| Crystal | Symmetry | Theory | Result |
|---|---|---|---|
| orthorhombic YGeSbO$_5$ | Pbca | DFT (r2SCAN) | b-axis hole mass m$_h$,b 2.6 m_0; effective mass of holes in the c direction 3.5 m_0; hole effective mass along the a axis 12 m_0 |
| Np(BH4)3 | Fm-3c | hybrid DFT (HSE06) | calculated band gap 3.5 eV |